DFT results

Task: estimate the ωB97X-D3(BJ) result for the first-order saddle point on the gas-phase ligand-exchange pathway from TiBr$_4$ + Si$_2$H$_6$ to TiHBr$_3$ + SiH$_3$SiH$_2$Br (singlet-state reaction).
Answer: d(Ti–Br) of the breaking bond 2.50 Å, MBO(Ti–Br) for the breaking bond 0.74, d(Si–H) of the breaking bond 1.68 Å, MBO(Si–H) for the breaking bond 0.38, Ti···H separation in the nascent bond 1.75 Å and forming-bond Ti-H Mayer BO 0.51

Q: What does ωB97X-D3(BJ) give for an intermediate of the gas-phase ligand exchange TiBr4 + AlCl3 → TiBr3Cl + AlBrCl2 (singlet, with both the old and the new bonds)?
A: The d(Ti–Br) for the bond broken by the reaction is 2.57 Å, the Mayer bond order of the Ti–Br bond broken in the reaction is 0.69, the d(Al–Cl) for the bond broken by the reaction is 2.20 Å, the Mayer bond order of the Al–Cl bond broken in the reaction is 0.77, the Ti–Cl separation for the bond created by the reaction is 2.51 Å and the Ti-Cl Mayer bond order (bond formed by the reaction) is 0.58.

Task: estimate the ωB97X-D3(BJ) result for the first-order saddle point on the gas-phase ligand-exchange pathway from TiBr$_4$ + SiH$_2$Cl$_2$ to TiHBr$_3$ + SiHBrCl$_2$ (singlet-state reaction).
Answer: d(Ti–Br) of the breaking bond 2.52 Å, MBO(Ti–Br) for the breaking bond 0.70, d(Si–H) of the breaking bond 1.60 Å, MBO(Si–H) for the breaking bond 0.47, Ti···H separation in the nascent bond 1.76 Å and forming-bond Ti-H Mayer BO 0.45

Task: estimate the ωB97X-D3(BJ) result for the gas-phase insertion TiBr4 + SiH2 → Ti(SiH2Br)Br3.
Answer: interatomic distance of the former Ti–Br bond in the product 3.78 Å, product Mayer bond order for the broken titanium–bromine bond 0.06, r(Ti–Si) for the bond formed in the product 2.49 Å, MBO of the newly formed Ti–Si bond in the product 0.94, r(Si–Br) for the bond formed in the product 2.22 Å and MBO of the newly formed Si–Br bond in the product 1.11

Task: estimate the ωB97X-D3(BJ) result for the vapor-phase exchange reaction of TiBr$_4$ with SiH$_3$N(CH$_3$)$_2$ yielding Ti(N(CH$_3$)$_2$)Br$_3$ and SiH$_3$Br.
Answer: Ti–Br interatomic distance for the bond that reacts in the first reactant 2.30 Å, first-reactant Mayer bond order for the Ti–Br bond that undergoes reaction 1.24, Hirshfeld charge q_Ti in reactant 1 0.30 e, Si–N bond length (reacting bond, second reactant) 1.72 Å, BO_Mayer(Si–N) of the reacting bond in reactant 2 1.11 and Hirshfeld (stockholder) charge of silicon in the second reactant 0.34 e

Q: What does ωB97X-D3(BJ) give for the insertion channel of the gas-phase SiF$_2$ + TiBr$_4$ reaction leading to Ti(SiBrF$_2$)Br$_3$?
A: The interatomic distance of the former Ti–Br bond in the product is 3.86 Å, the product Mayer bond order for the broken titanium–bromine bond is 0.06, the r(Ti–Si) for the bond formed in the product is 2.49 Å, the MBO of the newly formed Ti–Si bond in the product is 0.92, the r(Si–Br) for the bond formed in the product is 2.19 Å and the MBO of the newly formed Si–Br bond in the product is 1.20.

Task: estimate the ωB97X-D3(BJ) result for the vapor-phase ligand redistribution TiBr$_4$ + Al(N(CH$_3$)$_2$)3 → Ti(N(CH$_3$)$_2$)Br$_3$ + Al(N(CH$_3$)$_2$)2Br.
Answer: Ti–Br interatomic distance for the bond that reacts in the first reactant 2.30 Å, first-reactant Mayer bond order for the Ti–Br bond that undergoes reaction 1.24, Hirshfeld charge q_Ti in reactant 1 0.30 e, Al–N bond length (reacting bond, second reactant) 1.78 Å, BO_Mayer(Al–N) of the reacting bond in reactant 2 1.11 and Hirshfeld (stockholder) charge of aluminum in the second reactant 0.58 e

Q: What does ωB97X-D3(BJ) give for the first-order saddle point on the gas-phase ligand-exchange pathway from TiBr$_4$ + Al(CH$_3$)$_3$ to Ti(CH$_3$)Br$_3$ + Al(CH$_3$)$_2$Br (elementary reaction 1 of 2 in the spin-singlet route)?
A: The d(Ti–Br) for the bond broken by the reaction is 2.37 Å, the Mayer bond order of the Ti–Br bond broken in the reaction is 1.00, the d(Al–C) for the bond broken by the reaction is 1.98 Å, the Mayer bond order of the Al–C bond broken in the reaction is 0.96, the Ti–C separation for the bond created by the reaction is 3.11 Å and the Ti-C Mayer bond order (bond formed by the reaction) is 0.12.

Q: What does PBE0-D3(BJ) give for gaseous TiBr(NMe2)3?
A: The coordination bond length Ti-Br, central atom to ligand is 2.431 Å, the coordination bond length Ti-N, central atom to ligand is 1.870 Å, the IAO partial charge of the central Ti atom is 1.24 e and the Bader charge of the central Ti atom is 2.05 e.

Q: What does ωB97X-D3(BJ) give for the exchange reaction TiBr$_4$(g) + Al(C$_2$H$_5$)$_3$(g) → Ti(C$_2$H$_5$)Br$_3$(g) + Al(C$_2$H$_5$)$_2$Br(g)?
A: The Ti–Br interatomic distance for the bond that reacts in the first reactant is 2.30 Å, the first-reactant Mayer bond order for the Ti–Br bond that undergoes reaction is 1.24, the Hirshfeld charge q_Ti in reactant 1 is 0.30 e, the Al–C bond length (reacting bond, second reactant) is 1.96 Å, the BO_Mayer(Al–C) of the reacting bond in reactant 2 is 1.03 and the Hirshfeld (stockholder) charge of aluminum in the second reactant is 0.57 e.